crystal & symmetry & method & remark & net magnetic moment [μB/atom] \\
\hline
HgNiSe$_2$ & P1 & r²SCAN+rVV10 & - & 0.00 \\
La$_4$Zn$_5$P & Cmcm & DFT (r2SCAN) & the magnetic order is undecided & 0.20 \\